{"formula": "rocksalt MgO", "case": "N_O-V_O complex, in the most stable geometry along its diffusion pathway", "xc": "r2SCAN meta-GGA", "remark": "a rival form or path lies close; not checked against measurements", "P_min (q = +1, EF at VBM), lowest principal value of the elastic dipole tensor Pij (P > 0 for expansion) [eV]": 5.4, "P2 (principal elastic dipole components ordered P1 ≤ P2 ≤ P3, positive = expansive), q = +1, EF = E_VBM [eV]": 8.6, "P1 in the +1 charge state for EF = Ev (elastic dipole principal values ordered P1 ≥ P2 ≥ P3, positive for dilatation of the crystal) [eV]": 9.2}
{"formula": "Mn migration along the Ti-terminated Cu(111)/TiN(111) coincidence interface", "case": "commensurate 4:3 interface supercell, rotated 30°, TiN strained -2.4%/-2.4%", "xc": "DFT (PBEsol)", "remark": "the same calculation in r2SCAN missed its lab check; an idealized interface", "total activation energy for diffusion along [-101] [eV]": 1.74, "total activation energy for diffusion along [1-21] [eV]": 1.74}
{"formula": "Si (Fd-3m) doped with 1.56 at.% substitutional B (7.7×10²⁰ cm⁻³)", "case": "non-SOC calculation, ordered array of neutral impurities, host at its undoped r2SCAN lattice constants", "xc": "TASK on r2SCAN geometries", "remark": "the same calculation in HSE06 missed its lab check", "calculated dopant-induced band-gap change ΔEg between host-derived band edges [eV]": -0.017}
{"formula": "oxygen-deficient ferroelectric o-phase HfO2 (Pca2_1), uncompensated, O-site vacancy fraction 3.12%", "case": "(001) film at 0% biaxial strain, Hf32O62 cell, uniform polarization reversal through the tetragonal structure", "xc": "r2SCAN+rVV10", "mean distance moved by the anions relative to the cations [Å]": 0.603, "path-averaged effective charge of an anion [e]": -1.94}